Heusler MnPd2Ge (Fm-3m), +3% biaxial strain in the (001) plane by DFT (PBEsol) -> atomic volume 14.4 Å³/atom